First-principles data

Q: What does PBEsol+SOC give for Fr₂NbSeBr₅ (#107)?
A: The calculated smallest direct gap is 1.362 eV.

Q: What does r2SCAN+rVV10 give for ScSe (P63/mmc)?
A: The density of states within about 0.2 eV of the Fermi level is 0.592 states/eV per atom and the mean Fermi velocity is 4.050 10⁵ m/s.

Task: estimate the HSE06+D3(BJ) result for Ga5Al3TeSe7 (P3m1) (-2.25% biaxial strain in the (0001) plane).
Answer: calculated band gap 0.60 eV

Task: estimate the BEEF-vdW result for MoCuNi2 (I-4m2).
Answer: formation energy 0.14 eV/atom

Task: estimate the SevenNet-l3i5 (machine-learned potential) result for KMg₄SbBi₂ (#123) (remark: without LO-TO splitting).
Answer: highest zone-center phonon 210 cm-1

Task: estimate the DFT (r2SCAN) result for Al₂B₂P₃As (#156).
Answer: calculated band gap 0.33 eV

Q: What does DFT (PBEsol) give for the cadmium mercury telluride Cd₃HgTe₄ (#160) (+0.75% axial strain in the [11̄00] direction)?
A: The energy relative to the unstrained cell is 0.241 meV/atom and the uniaxial stress, positive in tension is 0.302 GPa.

Task: estimate the WC result for rutile tungsten dioxide (#136) (+1% equibiaxial strain in (100), other strain components zero).
Answer: density of states within about 0.2 eV of the Fermi level 0.264 states/eV per atom, energy relative to the unstrained cell 4.536 meV/atom and mean in-plane stress, positive in tension 6.382 GPa

Q: What does BEEF-vdW give for Ag2Sb (Fm-3m)?
A: The density of states within about 0.2 eV of the Fermi level is 0.423 states/eV per atom and the mean Fermi velocity is 8.194 10⁵ m/s.

Q: What does optB86b-vdW give for Rb₂ZnGeS₄ (#121)?
A: The electron effective mass is 0.66 m_e.

Task: estimate the DFT (r2SCAN) result for LaInF6 (Fm-3m) (+2% biaxial strain in the (001) plane, other dimensions held).
Answer: mean distance to the nearest neighbour 2.126 Å, shortest distance from F to its first shell of neighbours 2.077 Å and longest distance from F to its first shell of neighbours 2.384 Å

Q: What does optB88-vdW give for MgCd₃In₂Bi₂ intermetallic (#69) (remark: doubtful: it includes the strain energy of another functional's geometry)?
A: The energy of mixing from Mg2InBi and Cd2InBi in the P4/mmm structure is -12.23 meV/atom.